Computed values

Ca2Ru3CoGe4 in P-4m2, Os-for-Ru substitution (site 1 of 3), on 1 of 9 sublattice sites by HSE06 => density of states within about 0.4 eV of the Fermi level 0.342 states/eV per atom
TaMo3Se6Te2 in P-6m2, Bi substituting for Mo (site 1 of 2), 1 in 12 by HSE06+D3(BJ) (remark: doubtful: the cells may differ in a second way, such as a distortion that only some of them made, so their differences needn't come from the stated change) => density of states within about 0.4 eV of the Fermi level 0.295 states/eV per atom
Ca3Pd4Sn2 in C2/m, Si-for-Sn substitution, on 1 of 8 sublattice sites by PBEsol (remark: doubtful) => density of states within about 0.4 eV of the Fermi level 0.449 states/eV per atom
Co2AlSi in P4/mmm by r²SCAN => elastic constant C13 169.9 GPa, elastic constant C33 270.3 GPa, elastic constant C44 142.2 GPa, Poisson's ratio (Hill average) 0.271, longitudinal speed of sound in a polycrystal 7.506 km/s, transverse speed of sound in a polycrystal 4.210 km/s
Y3Co2Ni in P4/mmm, (110)-oriented surface, 7.0 Å thick film by HSE06 (remark: doubtful: it includes the strain energy of another functional's geometry) => surface energy 1.36 J/m2
Ge4Ga4Bi4Se3S in P3m1 by r2SCAN+D3(BJ) => energy of formation -0.22 eV/atom
Nb6Mo5Al in C2/m, Zr-for-Nb substitution (next to 2 Al, 6 Mo and 6 Nb), on 1 of 12 sublattice sites by LDA => density of states within about 0.4 eV of the Fermi level 0.689 states/eV per atom
BaAg3Sb2 in C2/m, (110) surface, 4.4 Å film by PBEsol => surface energy 0.66 J/m2